Calculated properties

Calculations on Cd incorporated on the Pd sublattice (Cd_Pd) in rhombohedral Al7Pd2Y3 (R-3m) (1 in 8) with SG4 yield a DOS within ~0.4 eV of E_F of 0.470 states/eV per atom. With r²SCAN+D3(BJ)-ATM, we obtain for monoclinic Pt3Sr (C2/m) a DOS within ~0.4 eV of E_F of 0.545 states/eV per atom. With TM, we obtain for Zr substituting for Fe in L12 FePt3 (Pm-3m) (1 in 8) (remark: not the ground state) a DOS within ~0.4 eV of E_F of 0.935 states/eV per atom, an electron spin polarization in an energy window around E_F of -32.73 %, a total magnetic moment per cell of 31.86 μ_B and a largest local magnetic moment (spin contribution) of 3.369 μ_B. With HISS+SOC, we obtain for tetragonal RbF2 (I4/mmm) (remark: doubtful: the average over energy may be far from the value at the Fermi level itself, and can even change the other way) a DOS within ~0.4 eV of E_F of 0.830 states/eV per atom. With rev-vdW-DF2, we obtain for tetragonal Pt3Rh (P4/mmm) (under +2.4% of biaxial strain in the (001) plane) a DOS within ~0.4 eV of E_F of 1.581 states/eV per atom. With GGA-PBEsol, we obtain for Pt incorporated on the Co sublattice (Pt_Co) in orthorhombic CoFe7 (Fmmm) (1 in 4) (remark: doubtful) a DOS within ~0.4 eV of E_F of 1.431 states/eV per atom, an electron spin polarization in an energy window around E_F of 4.03 %, a total magnetic moment per cell of 6.183 μ_B and a largest local magnetic moment (spin contribution) of 1.369 μ_B. With v2-sregTM, we obtain for a neutral vacancy on the Hf sublattice (V_Hf) (site 3 of 4) in orthorhombic Zr2Hf4C3N3 (Pmm2) (24-atom cell) a DOS within ~0.4 eV of E_F of 0.181 states/eV per atom. Calculations on tetragonal Zn4RuSc2 (P4/nmm) with LDA yield a DOS within ~0.4 eV of E_F of 0.309 states/eV per atom. Calculations on Ta3W2Mo2P7 (P3m1) with MS-PBEl yield a DOS within ~0.4 eV of E_F of 0.346 states/eV per atom. Calculations on tetragonal Ga2ZnY (P4/mmm) with r²SCAN yield a DOS within ~0.4 eV of E_F of 0.319 states/eV per atom. Calculations on Pd incorporated on the Sn sublattice (Pd_Sn) in Cu3Au-type SnPt3 (1 in 8) with r²SCAN yield a DOS within ~0.4 eV of E_F of 0.584 states/eV per atom. With r²SCAN, we obtain for a neutral Sn vacancy in TiMoSn (I4/mmm) (30-atom cell) a DOS within ~0.4 eV of E_F of 0.759 states/eV per atom.